DFT results

Calculations on monoclinic As2SeTe2 [P2_1/c, monoclinic] (temperature: 600, bands: hse06, carriers: electrons, doping: 19) with AMSET without the carriers' screening of phonons (r²SCAN's bands fitted to HSE06's, with spin-orbit coupling) yield a polar optical phonon (POP) fraction of intrinsic electron scattering at 600 K of 90 %, an inverse electron lifetime due to polar phonons in the impurity-free crystal at 600 K of 56.8 per ps, an electron conductivity σn at 600 K (10¹⁹ electrons/cm³, AMSET) of 60 S/cm and an AMSET-predicted Seebeck coefficient α at 600 K for 10¹⁹ cm⁻³ electron doping of -423 uV/K.

With AMSET without the carriers' screening of phonons (r²SCAN's bands fitted to HSE06's, with spin-orbit coupling), we obtain for monoclinic STe5 [C2, monoclinic] (temperature: 600, bands: hse06, carriers: electrons, doping: 19) a polar optical phonon (POP) fraction of intrinsic electron scattering at 600 K of 73 %, an inverse electron lifetime due to polar phonons in the impurity-free crystal at 600 K of 38.2 per ps, an electron conductivity σn at 600 K (10¹⁹ electrons/cm³, AMSET) of 136 S/cm and an AMSET-predicted Seebeck coefficient α at 600 K for 10¹⁹ cm⁻³ electron doping of -305 uV/K.

Calculations on Cu4CdZnSn2S8 [P-42m] with AMSET without the carriers' screening of phonons (r²SCAN's bands fitted to HSE06's, with spin-orbit coupling) yield a polar optical phonon (POP) fraction of intrinsic electron scattering at 600 K of 93 %, an n-type power factor anisotropy at 600 K (AMSET, best-axis peak over worst-axis value at the same doping) of 1.0, an AMSET-calculated best-axis power factor (PF) at 600 K, maximized over electron concentration of 7.8 μW/(cm K²), an electron conductivity σn at 600 K (10¹⁹ electrons/cm³, AMSET) of 230 S/cm and an electron mobility at n = 10¹⁹ cm⁻³ and 600 K (AMSET) of 144 cm2/V·s.

Calculations on rhombohedral Pb4Se5Sr [R-3m, rhombohedral] with AMSET without the carriers' screening of phonons (r²SCAN's bands fitted to HSE06's, with spin-orbit coupling) yield a polar optical phonon (POP) fraction of intrinsic electron scattering at 600 K of 98 %, an n-type power factor anisotropy at 600 K (AMSET, best-axis peak over worst-axis value at the same doping) of 481.8, an AMSET-calculated best-axis power factor (PF) at 600 K, maximized over electron concentration of 4.3 μW/(cm K²), an electron conductivity σn at 600 K (10¹⁹ electrons/cm³, AMSET) of 81 S/cm and an electron mobility at n = 10¹⁹ cm⁻³ and 600 K (AMSET) of 51 cm2/V·s.